{"compound": "ScGe2TaO8", "space_group": "I-4m2", "system": "S substituting for O (site 1 of 2), 1 in 32", "method": "hybrid DFT (HSE06)", "cell length a [angstrom]": 6.631, "c [angstrom]": 6.239, "average distance from the dopant atom to the nearest neighboring atom [angstrom]": 2.064, "relative variation of the volume per atom [%]": 2.593}
{"compound": "CdPb5S6", "space_group": "C2/m", "method": "hybrid DFT (HSE06)", "volumetric mass density [g/cm3]": 7.247, "mean NN distance [angstrom]": 2.828, "cell length a [angstrom]": 7.240, "unit cell dimension b [angstrom]": 12.44, "c [angstrom]": 7.241, "conventional unit-cell parameter β [degrees]": 109.6}
{"compound": "TiAu4", "space_group": "C2/m", "system": "Bi substituting for Ti, 1 in 6", "method": "DFT-LDA", "remark": "doubtful: it includes the strain energy of another functional's geometry", "ΔE_sub [eV]": 2.7}
{"compound": "Rb2ZnP2Se6", "space_group": "P-1", "system": "Sb on the Se site (site 5 of 6), substituted fraction x = 1/24", "method": "PBEsol+U", "net magnetic moment of the simulation cell (spin only) [μ_B]": 1.002, "largest local spin magnetic moment μ_spin [μ_B]": 0.266}
{"compound": "Hf2Zr5NbN8", "space_group": "P2/m", "system": "Bi on the Hf site, substituted fraction x = 1/4", "method": "DFT (PBEsol)", "near-Fermi-level density of states (DOS, window half-width ≈ 0.4 eV) [states/eV per atom]": 0.321}
{"compound": "(010)-oriented IrTe5 surface", "space_group": "C2/m", "system": "slab thickness = 6.1 Å", "method": "MS1", "near-Fermi-level density of states (DOS, window half-width ≈ 0.2 eV) [states/eV per atom]": 0.547}
{"compound": "IrWO5", "space_group": "Amm2", "system": "neutral Ir vacancy, 28-atom cell, from the pure elements", "method": "vdW-DF-cx", "remark": "doubtful: it includes the strain energy of another functional's geometry", "formation energy E_f [eV]": 1.2}
{"compound": "Sr2LuBiO6", "space_group": "R-3", "system": "W on the Bi site, substituted fraction x = 1/4", "method": "DFT (PBEsol)", "remark": "doubtful: two programs disagree under PBEsol", "ΔE_sub [eV]": -5.0}
{"compound": "NiAu3As8", "space_group": "R-3", "method": "PBEsol+DMFT", "largest screened d-shell local moment in the paramagnetic phase [μ_B]": 0.077, "maximum instantaneous local moment of a d shell [μ_B]": 1.037}
{"compound": "TiNi6Ge", "space_group": "P4/mmm", "system": "neutral Ge-on-Ti antisite, 32-atom cell", "method": "DFT (r2SCAN)", "near-Fermi-level density of states (DOS, window half-width ≈ 0.4 eV) [states/eV per atom]": 0.638}
{"compound": "Nb6Al7", "space_group": "R-3m", "system": "Co on the Al site (6-fold site), substituted fraction x = 1/28", "method": "DFT (PBEsol)", "near-Fermi-level density of states (DOS, window half-width ≈ 0.4 eV) [states/eV per atom]": 0.576}
{"compound": "Cs2RuF2Br4", "space_group": "I4/mmm", "method": "DFT (r2SCAN)", "hole effective mass (harmonic mean over directions) [m₀]": 2.715, "largest local spin magnetic moment μ_spin [μ_B]": 1.635}
{"compound": "Hf2ZrRu3Ge2Si", "space_group": "Amm2", "method": "DFT (r2SCAN)", "volumetric mass density [g/cm3]": 10.66, "mean NN distance [angstrom]": 2.579, "cell length a [angstrom]": 3.665, "unit cell dimension b [angstrom]": 11.67, "c [angstrom]": 6.737, "mean interatomic distance between hafnium and its 11 nearest neighbouring atoms [angstrom]": 2.886}
{"compound": "NaBaCoH6", "space_group": "F-43m", "system": "Y substituting for Ba, 1 in 4", "method": "hybrid DFT (HSE06)", "remark": "doubtful: differences from other cells or methods may come from unequal k-meshes, smearings or other settings", "calculated largest energy gap near the Fermi level [eV]": 3.502, "net magnetic moment of the simulation cell (spin only) [μ_B]": 0.250, "largest local spin magnetic moment μ_spin [μ_B]": 0.040}
{"compound": "Co2AuS4", "space_group": "I41/amd", "system": "neutral Au vacancy, 28-atom cell, from the pure elements", "method": "GAM", "remark": "doubtful: it includes the strain energy of another functional's geometry", "formation energy E_f [eV]": 0.2}
{"compound": "Ti2NiAl", "space_group": "P4/mmm", "method": "r2SCAN+rVV10", "near-Fermi-level density of states (DOS, window half-width ≈ 0.4 eV) [states/eV per atom]": 1.016}